DFT results

According to PET-OMat-S (machine-learned potential), a zinc substitutional on gallium (site 2 of 3) in Ca2PtPd3Ga4 [C222] (substituted fraction x = 1/12) has a ΔE_sub of 0.2 eV.

According to HSE06, the (010) surface of BaZnIn [C2/m] (5.0 Å film) (remark: doubtful: it includes the strain energy of another functional's geometry) has an E_surf of 0.5 J/m^2.

According to PBEsol, μ-phase Ta7Fe6 has a DOS near EF (about ±0.4 eV) of 1.055 states/eV per atom, a degree of spin polarisation around EF of -12.10 % and a max. atomic spin moment ms of 1.240 μ_B.

According to PBEsol, ordered In0.5Ga0.5Sb [C222] has a DOS near EF (about ±0.4 eV) of 0.425 states/eV per atom.

According to PBEsol, P substituting for S in MnS [I-4m2] (1 in 16) has a unit-cell edge length a of 3.802 Å, a c lattice constant of 5.256 Å, an average nearest-neighbor distance at the 4-coordinate dopant site of 2.297 Å and a volume change per atom of -1.098 %.

At the GAM level, a sheet of Lu2SnCl2 [P-3m1] (2 layers) shows a DOS near EF (about ±0.2 eV) of 0.276 states/eV per atom.

According to r2SCAN, SrCuNiP2 [I-4m2] has a unit-cell edge length a of 4.044 Å and a c lattice constant of 9.678 Å.

According to r2SCAN, a gallium substitutional on mercury in Li2HgBr4 [P-42m] (substituted fraction x = 1/4) (remark: doubtful) has a total spin magnetic moment of the cell of 0.407 μ_B and a max. atomic spin moment ms of 0.054 μ_B.